Calculated properties

elemental phosphorus (P), substitutional Sb in a sheet, with 5.56% antimony by WC => calculated max. energy gap near E$_F$ 1.577 eV, calculated HOMO-LUMO energy gap ΔE$_{HL}$ 1.577 eV
trigonal MoSeTe$_3$Ti (space group P3m1, trigonal) by rev-vdW-DF2 => unit-cell parameter a 3.577 Å, unit cell dimension c 13.52 Å